rhombohedral barium titanate, Sr_Ti; r2SCAN with HSE06 band edges + a polaron self-interaction correction (remark: the host's gap is unsure); transition level above valence band (-1/-2) 0.66 eV; transition level below conduction band (-1/-2) 3.30 eV
β-silicon nitride, H_N, 2c Wyckoff site, 3 Si neighbors, mean distance 1.73 Å; DD-RSH-CAM (remark: a charge may not be stable; the carriers may be the host's own); transition level above valence band (-3/-4) 6.81 eV; transition level below conduction band (-3/-4) 0.08 eV
tungstenite (tungsten disulfide) (P6_3/mmc, #194), Ru_i; r2SCAN+rVV10 with HSE06 band edges (remark: a lower state may be missing; less sure for a partly filled d or f shell); transition level above valence band (0/-1) 0.83 eV; transition level below conduction band (0/-1) 0.75 eV
diamond cubic silicon (Fd-3m, #227), Sb_Si-Cl_i associate, total magnetic moment 1 μB for q = +1 and 0 μB for q = 0, metastable configuration at q = 0; DD-r2SCAN (remark: one charge is never the lowest (negative U); the pair isn't bound at some charges); transition level above valence band (+1/0) 0.79 eV; transition level below conduction band (+1/0) 0.36 eV